Simulation summary

Formula; Space group; Method; Result
ZrHSeI; R3m; r2SCAN+rVV10; "closest Zr–H contact distance 2.13 Å; closest Zr–Se contact distance 2.71 Å; closest H–I contact distance 2.92 Å"
La3S5; P63/mcm; r2SCAN; "principal EFG component Vzz at the La site -4.05 ×10²¹ V/m²; EFG asymmetry parameter η at the La site 0.57; La quadrupolar coupling magnitude 20.2 MHz; highest-frequency La NQR line 4.17 MHz"
Hf2Ir5Si3; Cmc2_1; r2SCAN; formation energy per atom -0.92 eV/atom
K(NH3)OH; C2/m; r2SCAN+rVV10; "mh* (5° from c) 8.1 m_0; effective hole mass parallel to b 15 m_0; hole eff. mass (5° from bc-plane normal) 20 m_0"